We ran ωB97M-V//r2SCAN+rVV10 on the reaction [C2H3O2]* + Ru(acac)2(CO)2 → [C2H3O2]Ru(acac)2(CO)* + CO (Ru(acac)2(CO)2 = bis(acetylacetonato)dicarbonylruthenium) at a full inhibitor layer of acetic acid (bound by AcOH + OH* → C2H3O2* + H2O; 3.4 per nm²) on amorphous SiO2 with 4.1 OH per 100 Å² of surface (cell footprint 1.45 nm²) (remark: not checked against measurements; one patch of a glass that a learned potential made; the separated products may be too high; the slab has a lower form) and found that its net reaction energy with reactants and products at infinite separation is 0.17 eV.
When the etch step (*Si)SiF3 + HF(g) + H2O(g) → *SiH + H2O(g) + SiF4(g) (HF breaking the last Si-Si back bond, with H2O as the proton's relay) on H-Si(111) surface with each top Si atom singly terminated (computational cell spanning 1.15 nm² in the surface plane) is calculated with HSE06-D3(BJ)//r2SCAN+rVV10 with a CCSD(T) cluster correction (remark: not checked against measurements), the co-adsorption energy of the two reactant molecules (negative if bound) is -0.67 eV, the reaction energy ΔEr (free reactants → free products) is -1.24 eV, the energy change on forming the adsorbed products from the separated reactants is -1.54 eV and the combined desorption energy of the two volatile products is 0.30 eV.
We ran optB88-vdW//r2SCAN+rVV10 on the reaction N-H* + HfCl4 → N-HfCl3* + HCl at a full inhibitor layer of benzotriazole (bound by benzotriazole + NH2* → C6H4N3* + NH3; 3.4 per nm²), less one molecule per cell, on amorphous Si3N4 surface with 4.3 NH2 nm⁻² and 4.3 NH nm⁻² (cell footprint 1.16 nm²) (remark: not checked against measurements; from a constrained structure, not a true saddle; its edge-sharing tetrahedra may be unusually reactive; one patch of a glass that a learned potential made; the slab has a lower form) and found that its apparent barrier (transition state vs. separated reactants) is -0.19 eV, its Ea from the adsorbed state is 1.21 eV and its shift of the transition-state energy by the inhibitor, inhibited less uninhibited surface, each at its best site is 1.04 eV.
We ran RPBE on V_Nb-V_Si divacancy in niobium disilicide (P6_222, no. 180) (remark: not checked against measurements) and found that its association energy for Si vacancy and Nb vacancy (energy released on pairing) is 0.17 eV.
We ran r2SCAN+rVV10 on the band of the Al-O stretch of OH bonded to two Al (mixed with the bend of OH bonded to two Al; motion of the slab's own bonds; the higher in wavenumber of 2 such; one mode per cell) at the reacting site after the step O-H* + MoOCl4 → O-MoOCl3* + HCl on hydroxylated alpha-Al2O3 (0001) carrying 15.3 × 10¹⁴ bridging OH/cm² (cell covering 1.4 square nanometres) (remark: the product may have lower forms; less sure, as it couples to atoms that were held) and found that its contribution of the assigned motion to the band is 45 %.
We ran RPBE//rev-vdW-DF2 on the reaction Ru(CH2CHCHCH2)(PhEt)* → Ru(CH2CHCHCH)(PhEt)* + H* on Ru(0001) (PhEt: ethylbenzene) and found that its forward activation barrier from the adsorbed reactant is 0.84 eV and its saddle-point energy with respect to the gaseous reactant is 0.44 eV.
When an O atom (bonded to 3 Ga; 3.94 Å from the defect) at an O vacancy (charge 0; the missing O was bonded to 3 Ga; nearest metals Ga at 1.5 Å, Ga at 1.7 Å, Ga at 2.0 Å, Ga at 2.8 Å and Ga at 3.1 Å) in Ga2O3 in the amorphous phase is calculated with HSE06 on r2SCAN geometries (remark: such values missed their lab check; a learned potential made the glass), the ¹⁷O C_Q is 6.22 MHz.
We ran PBEsol on layered hexagonal phase of AlN with a lutetium cation fraction of 33.3%, constrained to stay flat (epitaxially strained to the (0001) plane of the wurtzite phase at +1% biaxial strain, single Al32Lu16N48 SQS) (remark: not checked against measurements) and found that its lattice parameter a is 3.350 angstrom and its cell length c is 4.606 angstrom.
When the gas-phase dissociative ionization e⁻ + Co(CO)(NO)(CNMe) → Co(NO)(CNMe) + CO⁺ + 2 e⁻ (CNMe: methyl isocyanide) is calculated with r2SCAN-D4//ωB97X-D3(BJ) (remark: not checked against measurements), the thermochemical threshold at 0 K is 15.80 eV.
We ran PBEsol ΔSCF on r2SCAN+rVV10 geometries on a surface O atom (bonded to 3 Hf, and to Hf of the adsorbate; 1.3 Å below the adsorbate-free surface's top heavy atom) beside the adsorbed product of the step O-Hf(OMe)3* + H2O → O-Hf(OH)(OMe)2* + MeOH (earlier: Hf(OMe)4 monomer binds at O-H and loses OMe as MeOH) on surface-hydroxylated m-HfO2(-111) (2.3 OH_t and 2.3 OH_br per nm²) (surface coverage 0.76 nm⁻²) (remark: its lab check passed, but had no case like this; the product may have lower forms) and found that its O 1s XPS peak position on a binding-energy scale zeroed at the adsorbate-free surface's vacuum level and calibrated with one measured line is 535.47 eV and its EB(O 1s) − EB(substrate O 1s) is 0.13 eV.
We ran r2SCAN on an O atom (bonded to 1 Ga and 2 Zn; 2.95 Å from the defect) at interstitial H (charge +1; as a hydroxyl; nearest metals Ga at 2.4 Å, Ga at 2.6 Å, Zn at 2.7 Å, Zn at 2.9 Å and In at 3.2 Å) in low-density a-InGaZnO4 (ρ = 4.75 g/cm³) (remark: not checked against measurements; a learned potential made the glass; without the cell's charged background, about 0.2 eV higher per unit of positive charge; with the core hole its sign may differ) and found that its initial-state O 1s core-level binding energy shift relative to the O average in the defect-free film is -0.08 eV and its defect-induced initial-state shift in the O 1s binding energy of the same atom is 0.07 eV.
When gaseous InMe2(OH2) (name: aquadimethylindium) is calculated with ωB97X-D3(BJ), the Hirshfeld atomic charge of In is 0.32 e, the Hirshfeld charge per methyl ligand is -0.23 e, the Hirshfeld charge on the aqua ligand is 0.15 e, the Hirshfeld spin population on the In atom is 0.71, the Hirshfeld spin population per CH3 ligand is 0.14 and the Hirshfeld spin population on the aqua ligand is 0.01.